DFT results

According to DFT-PBEsol, NbNi₂V₅ (P4̄m2) has a polycrystalline longitudinal elastic wave velocity vl of 6.741 km s⁻¹, an aggregate shear-wave velocity VS of 3.588 km s⁻¹ and a Debye characteristic temperature from elastic data of 509.1 K.
According to BEEF-vdW, the (110) surface of La5AgIn4 (P4/mmm) (5.2 Å film) has a density of states within about 0.2 eV of the Fermi energy of 1.210 states/eV per atom.
According to BLYP+D3(BJ), Ag2SeO4 (Fddd) (remark: doubtful: it includes the strain energy of another functional's geometry) has an enthalpy of formation of -0.16 eV atom⁻¹. As measured, it has a formation enthalpy of -420.5 kJ/mol (298 K).
At the HISS level, the HfMn₂Nb (110) surface (Fm3̄m) (8.7 Å film) (remark: doubtful) shows an E_vac − EF of 4.25 eV.
At the DFT-PBEsol level, Ba2CuAgNi2F12 (C2) shows an enthalpy of formation of -2.28 eV atom⁻¹.
According to DFT-PBEsol, substitutional silver on the iridium site in Cr₃Ir (Pm3̄n) (1 in 8) has a density of states within about 0.4 eV of the Fermi energy of 1.346 states/eV per atom.
At the DFT-r2SCAN level, Ga substituting for In in MgZr2In (P4/mmm) (1 in 8) shows a cell length a of 4.414 Å, a lattice constant c of 4.435 Å, an average bond length at the dopant site (12 nearest neighbors) of 3.080 Å and a per-atom volume change ΔV/V0 of -1.060 %.
According to DFT-HSE06, the BiLiSr (100) surface (Pnma) (8.1 Å film) (remark: doubtful: the cells may differ in a second way, such as a distortion that only some of them made, so their differences needn't come from the stated change) has a calculated minimum direct band gap of 0.867 eV.
According to DFT-r2SCAN, neutral interstitial rhenium in Hf₉O₃Re₄ (P6₃/mmc) (32-atom cell, from the pure elements) has an E_form of 0.97 eV.
At the HISS level, a neutral barium-on-strontium antisite (12-fold site) in BaSr₂Zn (P4mm) (32-atom cell) shows a density of states within about 0.4 eV of the Fermi energy of 0.880 states/eV per atom.
According to N12, a neutral vacant germanium site (8-fold site) in Ge₄Hf₅ (P6₃/mcm) (36-atom cell) has a density of states within about 0.4 eV of the Fermi energy of 0.487 states/eV per atom.
At the DFT-r2SCAN level, Ag₃Pt₁₃ (Amm2) shows a density of states within about 0.4 eV of the Fermi energy of 1.145 states/eV per atom.